| compound | symmetry | case | method | remark | E_vac − EF [eV] |
|---|---|---|---|---|---|
| La2Au6Al | P-3m1 | (11-20) surface, 6.3 Å film | r²SCAN | - | 4.20 |
| PoSbBr | P3m1, no. 156 | freestanding sheet, 3-layer stack | r2SCAN+D3(BJ) | doubtful | 6.54 |